Simulation summary

When P(010) grown on SiO2(101) (I-42d) is calculated with r2SCAN+rVV10, the interfacial work of separation is 0.16 J m⁻², the d_min (film–substrate) is 2.92 angstrom and the interface dipole is 0.24 eV.
When the 197Au Mössbauer effect in Au2Ag2ZrMg2Sc (P-4m2) is calculated with r²SCAN, the Au quadrupole splitting is -0.28 mm/s, the principal EFG component Vzz at the Au site is -2.57 ×10²¹ V/m² and the gold electric field gradient (EFG) asymmetry parameter is 0.48.
When a Mn substitutional on Zr in Zr7Ba2O16 (R-3) (site 3a at 0 0 0) is calculated with r2SCAN with HSE06 band edges, the E(3+/2+) - E_VBM is 0.69 eV.
When Cs2PaNpSe4 (P2/m) is calculated with r2SCAN+rVV10, the average Cs Bader charge is 0.75 e, the average Pa Bader charge is 1.95 e, the average Np Bader charge is 1.72 e and the average Se Bader charge is -1.29 e.
When VNi3Te2S2 (Cmm2) is calculated with r2SCAN with spin–orbit coupling, the orbital moment per V atom (M ∥ c) is -0.010 μ_B, the orbital moment per Te atom (M ∥ c) is 0.002 μ_B, the orbital moment of V for a-axis magnetisation is -0.018 μ_B and the orbital moment of Te for a-axis magnetisation is 0.004 μ_B.
We ran r²SCAN on Rh2B (Pnma) and found that its bandwidth of hyperbolic dispersion is 0.00 eV.
We ran r²SCAN on the 197Au Mössbauer effect in AuPd2Sr5 (I4/mcm) and found that its Au quadrupole splitting is -1.72 mm/s, its principal EFG component Vzz at the Au site is -16.2 ×10²¹ V/m² and its gold electric field gradient (EFG) asymmetry parameter is 0.00.
When the 197Au Mössbauer spectrum of KBaAu2H6 (C2/c) is calculated with r²SCAN, the Au quadrupole splitting is -7.37 mm/s, the principal EFG component Vzz at the Au site is -66.9 ×10²¹ V/m² and the gold electric field gradient (EFG) asymmetry parameter is 0.49.
We ran r2SCAN+rVV10 on Sb(0001) in contact with SrO-terminated SrTiO3(001) (remark: this method failed a lab check: a work of adhesion's change between two substrates) and found that its equilibrium contact angle is 86 degrees.
We ran r2SCAN+rVV10 on P-421c Pd4S(110) on Cmc21 Si2N2O(100) and found that its interface dipole is -0.83 eV.
We ran r2SCAN+rVV10 on TaP(001) grown on CaMoO4(001) (remark: this method failed a lab check: work of separation) and found that its interfacial work of separation is 1.07 J m⁻².
When a Sb substitutional on Sn in SnCdCuAgSe4 (I-4) is calculated with HSE06, the E(+/0) - E_VBM is 0.50 eV and the E_CBM - E(+/0) is 0.11 eV.
When the 193Ir Mössbauer effect in IrGaS3 (P2_1/m) is calculated with r2SCAN+rVV10, the Ir quadrupole splitting is 1.95 mm/s, the principal EFG component Vzz at the Ir site is 11.1 ×10²¹ V/m² and the iridium electric field gradient (EFG) asymmetry parameter is 0.95.
We ran r²SCAN on NiTi2 (Fd-3m) and found that its Curie point is 8.1 K.
When C3H6F3O3SSe2 (P-1) is calculated with r2SCAN+rVV10 shifted to the HSE06 gap, the direct contribution to the absorption coefficient at 589 nm is 8.5 per μm.
When MnAg4Cl6F (F-43m) is calculated with r²SCAN, the spin wave stiffness D is 328 meV Å² and the exchange stiffness coefficient is 1.7 pJ/m.
When GaAgSr4 (P4/mmm) is calculated with r²SCAN, the principal EFG component Vzz at the Ga site is -2.93 ×10²¹ V/m², the gallium electric field gradient (EFG) asymmetry parameter is 0.00, the modulus of the gallium nuclear quadrupole coupling e²Qq/h is 12.1 MHz and the highest-frequency Ga NQR line is 6.05 MHz.
When FeCu2AsO6 (P1) is calculated with r2SCAN+U, the square root of the per-axis mean-square displacement (MSD) of Cu at 0 K is 0.040 angstrom, the square root of the per-axis mean-square displacement (MSD) of Fe at 0 K is 0.040 angstrom, the square root of the per-axis mean-square displacement (MSD) of As at 0 K is 0.032 angstrom and the square root of the per-axis mean-square displacement (MSD) of O at 0 K is 0.053 angstrom.
We ran r2SCAN+rVV10 on ordered Mg0.5Hg0.5Se (C2/m) and found that its principal EFG component Vzz at the Hg site is -60.7 ×10²¹ V/m² and its mercury electric field gradient (EFG) asymmetry parameter is 0.13.
When a random alloy of In1.5Lu0.5O3 (Ia-3) is calculated with HSE06, the calculated band-gap bowing is 0.42 eV.
We ran r²SCAN on PtNb3Ta6 (P2_1/m) and found that its principal EFG component Vzz at the Pt site is 8.76 ×10²¹ V/m² and its platinum electric field gradient (EFG) asymmetry parameter is 0.05.
When Sn on the Cu site in stannite-type SnHgCu2Te4 is calculated with HSE06 (remark: further charges may be stable), the E(+/0) - E_VBM is 0.39 eV and the E_CBM - E(+/0) is 0.00 eV.
We ran r2SCAN+rVV10 with HSE06 band edges on Pm on Pb's site in β-PbO (Pbcm) (in the growth that favours it most) and found that its charge-state +1 formation energy (EF at the VB maximum) is -0.54 eV.
When SmPtGa (Pnma) is calculated with r²SCAN, the principal EFG component Vzz at the Pt site is 28.1 ×10²¹ V/m² and the platinum electric field gradient (EFG) asymmetry parameter is 0.25.
We ran r2SCAN+rVV10 on amorphous Sb24S59Te17 and found that its mean coordination number (MCN) is 2.280.
We ran r²SCAN on SnEuTeO6 (P312) and found that its largest phonon band gap is 6 1/cm.
We ran r2SCAN+rVV10 on Cs2Ho2PuSe6 (C2/m) (remark: 4f levels left out) and found that its calculated E_gap with SO coupling is 0.61 eV.
When Cs6Cl5 (C2/m) is calculated with r2SCAN+rVV10, the calculated band-gap energy is 0.70 eV.
When PtPd3Ti2 (Cmmm) is calculated with r²SCAN, the principal EFG component Vzz at the Pt site is -9.98 ×10²¹ V/m² and the platinum electric field gradient (EFG) asymmetry parameter is 0.34.
When CrCu6O8 (Pm-3) is calculated with r²SCAN, the θCW is -133 K.
When the In0.5625Ga0.4375P0.375Sb0.625/Al0.3125Ga0.6875P0.0625Sb0.9375 interface, (110) orientation, at the in-plane lattice constant of GaSb is calculated with HSE06 with spin–orbit coupling, the conduction band lineup (Al0.3125Ga0.6875P0.0625Sb0.9375 measured from In0.5625Ga0.4375P0.375Sb0.625) is 0.510 eV and the calculated Eg(In0.5625Ga0.4375P0.375Sb0.625) is 0.533 eV.
When ZnSe(111)A grown on AgScSe2(0001) is calculated with r2SCAN+rVV10, the interfacial work of separation is 1.01 J m⁻².